Computed values

r²SCAN+rVV10 predicts that Li2GeBr4 (space group I4/mmm) has a theoretical smallest valence-to-conduction band gap at the same k-point of 1.224 eV.